Computed values

| compound | space group | functional | reflectance R at λ = 589 nm [%] | real refractive index (589 nm) | absorption index k at 589 nm | real refractive index (193 nm) | absorption index k at 193 nm |
|---|---|---|---|---|---|---|---|
| TiNi6Al | Pmm2 | MGGAC | 60.00 | 3.410 | 3.827 | 1.300 | 1.924 |